HSE06 predicts that LiErS2(11-20) in R-3m (d_slab = 3.9 Å) (remark: doubtful: this k-mesh is coarse for a metal) has an electron affinity χ of 2.1 eV.
BEEF-vdW gives MgLuAlO4(11-20) in R3m (d_slab = 8.4 Å) an electron affinity χ of 2.5 eV.
r2SCAN gives the (100) surface of YNbIr2Sb2 in Pmn21 (8.9 Å film) an electron affinity χ of 4.0 eV.
r2SCAN gives AgCdInSe3(010) in Cm (d_slab = 10.7 Å) an electron affinity χ of 4.4 eV.
LDA gives ordered InSe0.5S0.5(110) in Pmn2_1 (d_slab = 11.4 Å) an electron affinity χ of 5.0 eV.
LDA gives YAlCO(11-20) in R-3m (d_slab = 5.2 Å) an electron affinity χ of 3.3 eV.
r2SCAN+D3(BJ) predicts that a 2D sheet of ordered GaSe0.5S0.5 in R3m (1 layer thick) (remark: doubtful) has an electron affinity χ of 3.5 eV.
HSE06 gives HgSbAs(11-20) in R3m (d_slab = 7.8 Å) an electron affinity χ of 3.9 eV.
BEEF-vdW predicts that a (010) thin film of SrNiF4 (~7 Å thick, indexed on the ordered crystal's axes, outermost F replaced by Br) has an electron affinity χ of 6.0 eV.
HSE06+D3(BJ) predicts that a 2D sheet of ordered W0.4Mo0.6Se2 in Cm (1 layer thick) has an electron affinity χ of 3.7 eV.
HSE06+D3(BJ) gives a sheet of Pt4S5Te3 in Pm (2 layers) (remark: doubtful) an electron affinity χ of 4.2 eV.
revTPSS gives Bi2S2Se(100) in Immm (d_slab = 12.2 Å) an electron affinity χ of 3.8 eV.
PBEsol gives Tl2ReCl6(111) in Fm-3m (d_slab = 16.9 Å) (remark: not the ground state) an electron affinity χ of 4.9 eV.
PBEsol predicts that LiCaAs(100) in P4/nmm (d_slab = 10.5 Å) has an electron affinity χ of 2.1 eV.
HSE06 gives the (010) surface of GaAlTe3 in Cc (18.9 Å film) an electron affinity χ of 4.1 eV.
vdW-DF-cx predicts that a (100) film of Rb2CdF2Cl2 (about 9 Å thick (on the ordered crystal's own axes), with Hg for the outermost Cd) has an electron affinity χ of 2.2 eV.
HSE06 predicts that K2HgTe2(010) in C2/m (d_slab = 10.6 Å) has an electron affinity χ of 2.6 eV.
r2SCAN+rVV10 gives MgAg2GeS4(100) in I-4 (d_slab = 8.5 Å) an electron affinity χ of 4.5 eV.
HSEsol gives a (100)-oriented surface of potassium manganese trifluoride (KMnF3) in P2_1/m (d_slab = 8.8 Å) (remark: not the ground state) an electron affinity χ of 1.9 eV.
r2SCAN+D4 predicts that NaAg2Cl3(100) in I4/mmm (d_slab = 3.9 Å) has an electron affinity χ of 3.4 eV.
HSE06+D3 gives a 2D sheet of Sn2PtS6 in R-3 (layer count 2) an electron affinity χ of 4.4 eV.
HSE06 predicts that Sr2SnS3(001) in C2/c (d_slab = 15.9 Å) has an electron affinity χ of 1.3 eV.
HSE06 gives the (010) surface of K2CaSn2S4 in C2/m (4.0 Å film) an electron affinity χ of 2.8 eV.
HSEsol gives a 2D sheet of ordered MoS0.5SeTe0.5 in C2/m (layer count 2) an electron affinity χ of 4.5 eV.